Calculated properties

Formula; Symmetry; Case; Method; Defect formation energy [eV]
NaNbO2; P-6m2; neutral Na vacancy, Na-rich; r2SCAN; 0.77
Cu2 O2 Pb1; C2/c; neutral Cu vacancy (V_Cu), Cu-rich chemical potentials; r2SCAN; 0.94